## clean Mo(110) vs. amorphous SiO2 with 4.1 OH/nm², initial uptake of bis(ethylbenzene)molybdenum after the inhibitor ethanol (100 Pa; a full layer wherever it stays), under 10 Pa of precursor
transition-state theory on rev-vdW-DF2//r2SCAN+rVV10 (no better than guessing on published processes) results
remark: this method missed its lab check on sticking probabilities; first steps on ideal surfaces, not a film's selectivity; one patch of a glass that a learned potential made; the limits are for a further step that takes 1 s or no time; the slab has a lower form; this approach missed its lab check on selectivity; uptake on Mo(110) is rough; uptake on SiO2 is rough
lower limit of log_10[R_uptake(Mo(110))/R_uptake(SiO2)] at 150 °C: -7.5
lower limit of log_10[R_uptake(Mo(110))/R_uptake(SiO2)] at 250 °C: -6.1
lower limit of log_10[R_uptake(Mo(110))/R_uptake(SiO2)] at 350 °C: -5.2
upper bound on log10 of the uptake-rate ratio, Mo(110) to SiO2, at 150 °C: -5.1
upper bound on log10 of the uptake-rate ratio, Mo(110) to SiO2, at 250 °C: -1.6
upper bound on log10 of the uptake-rate ratio, Mo(110) to SiO2, at 350 °C: 0.9